{"formula": "ordered Hf₀.₅Zr₀.₅Zn₂", "sg": "Immm", "case": "(1 0 0) surface, 8.5 Å slab", "xc": "HSE06", "computed electronic band gap [eV]": 0.00}
{"formula": "Y5SiSe4", "sg": "I4/m", "xc": "MS-B86bl", "density of electronic states g(E) within roughly 0.4 eV on either side of the Fermi level [states/eV per atom]": 0.401}
{"formula": "orthorhombic molybdenum hemicarbide", "case": "Cl on the C site (ClC), 1/8 substitution", "xc": "rMGGAC", "density of electronic states g(E) within roughly 0.4 eV on either side of the Fermi level [states/eV per atom]": 0.577}
{"formula": "KRhTe₂", "sg": "R3m", "xc": "r2SCAN", "conduction-band effective mass [mₑ]": 0.26}
{"formula": "BaMnP", "sg": "P4/nmm", "case": "(1 0 0) surface, 5.7 Å slab", "xc": "HSE03", "density of electronic states g(E) within roughly 0.2 eV on either side of the Fermi level [states/eV per atom]": 0.534, "spin polarization near the Fermi level [%]": -18.63, "highest spin moment of any atom [Bohr magnetons]": 3.491}
{"formula": "CaMg₁₁Pd", "sg": "P-1", "xc": "HSE12s", "density of electronic states g(E) within roughly 0.4 eV on either side of the Fermi level [states/eV per atom]": 0.440}
{"formula": "Co2NiRu5Ge2Si6", "sg": "P1", "xc": "MACE-MPA-0 (machine-learned potential)", "enthalpy of formation [eV atom⁻¹]": -0.52}
{"formula": "TiHf2S6", "sg": "P-31m", "xc": "PET-OMAD-S (machine-learned potential)", "remark": "doubtful: it includes the strain energy of another functional's geometry", "enthalpy of formation [eV atom⁻¹]": -1.51}